Simulation summary

Compound & Space group & Case & Method & Remark & Result \\
\hline
stannite Cu$_2$HgSiTe$_4$ & - & Sb dopant on a Cu site (SbCu), substitution level 1/8 & PBEsol+D3(BJ) & - & calculated ε(lowest unoccupied) − ε(highest occupied) 0.000 eV \\
fergusonite YVO$_4$ & - & Nb dopant on an Y site (Nb$_\text{Y}$), substitution level 1/4 & DFT-HSE06 & - & calculated ε(lowest unoccupied) − ε(highest occupied) 2.009 eV; total spin moment m$_s$ of the cell 2 μ_B; largest atomic spin magnetic moment 0.936 μ_B \\
SC16 GaAs & Pa$\bar{3}$, #205 & - & BEEF-vdW & - & calculated ε(lowest unoccupied) − ε(highest occupied) 0.000 eV \\
SbTe & P-3m1 & Mn substituting for Sb (site 1 of 3), 1 in 18 & HSE06+D3(BJ) & doubtful: the moment doesn't fit the electron count, so bands are partly filled on this k-mesh & calculated ε(lowest unoccupied) − ε(highest occupied) 0.000 eV; total spin moment m$_s$ of the cell 4.998 μ_B; largest atomic spin magnetic moment 4.441 μ_B \\
BaH$_4$O$_2$I$_2$ & C2/c, #15 & S dopant on an I site (SI), substitution level 1/8 & DD-r2SCANH & - & calculated ε(lowest unoccupied) − ε(highest occupied) 3.444 eV; total spin moment m$_s$ of the cell 1 μ_B \\
H$_8$CdCuO$_4$Cl$_4$ & P$\bar{1}$, #2 & neutral missing O atom (VO) (3-fold site), 36-atom simulation cell & DFT-HSE06 & - & calculated ε(lowest unoccupied) − ε(highest occupied) 2.925 eV; total spin moment m$_s$ of the cell 2 μ_B; largest atomic spin magnetic moment 0.736 μ_B \\
Rb$_3$PtH$_5$ & P4/mbm, #127 & neutral missing H atom (VH) (6-fold site), 36-atom simulation cell & LC-ωPBE & - & calculated ε(lowest unoccupied) − ε(highest occupied) 5.025 eV; total spin moment m$_s$ of the cell 1 μ_B; largest atomic spin magnetic moment 0.020 μ_B \\
SnSi4 & I-4m2 & Co substituting for Si (site 3 of 5), 12.5% Co & DFT-r2SCAN & - & calculated ε(lowest unoccupied) − ε(highest occupied) 0.000 eV \\
Pb2SeS & P4/mmm & Br substituting for S, under +0.75% of biaxial strain in the (001) plane, 25% Br & DFT-PBEsol & - & calculated ε(lowest unoccupied) − ε(highest occupied) 0.000 eV \\
GeSb$_2$Te$_4$ & R3m, #160 & Zn dopant on a Sb site (ZnSb) (site 1 of 2), substitution level 1/8 & DFT (LDA) & - & calculated ε(lowest unoccupied) − ε(highest occupied) 0.000 eV \\
SiP$_2$ & - & Ge dopant on a P site (GeP) (site 2 of 4) in a sheet, substitution level 1/32 & HISS & - & calculated ε(lowest unoccupied) − ε(highest occupied) 1.334 eV; total spin moment m$_s$ of the cell 1 μ_B; largest atomic spin magnetic moment 0.281 μ_B \\
Ga$_6$NP$_3$As$_2$ & P1, #1 & Te dopant on a P site (TeP) (site 1 of 3), substitution level 1/6 & vdW-DF3-opt2 & - & calculated ε(lowest unoccupied) − ε(highest occupied) 0.000 eV \\
Cd$_2$SnS$_2$Se & P3m1, #156 & As dopant on a Se site (AsSe), substitution level 1/4 & DFT-HSE06 & - & calculated ε(lowest unoccupied) − ε(highest occupied) 0.000 eV \\
CsNaTlBi & R3m, #160 & Se dopant on a Bi site (SeBi), substitution level 1/8 & SCAN+rVV10 & - & calculated ε(lowest unoccupied) − ε(highest occupied) 0.126 eV \\
HfTi2SiO8 & P2 & neutral Ti vacancy (site 2 of 2), 24-atom cell & DD-r2SCANH & - & calculated ε(lowest unoccupied) − ε(highest occupied) 2.286 eV; total spin moment m$_s$ of the cell 4 μ_B; largest atomic spin magnetic moment 0.743 μ_B \\
Sn$_5$Ge$_5$Si$_6$ & P1, #1 & neutral missing Sn atom (VSn) (site 3 of 5), 32-atom simulation cell & DFT-HSE06 & - & calculated ε(lowest unoccupied) − ε(highest occupied) 0.000 eV \\